First-principles data

Pb2Sn2S3Se in R-3m
functional: rev-vdW-DF2
computed band gap: 0.00 eV